crystal  space group  theory  bulk modulus [GPa]
orthorhombic Hf2Zr4MnSn2  Amm2, #38  DFT-PBEsol  117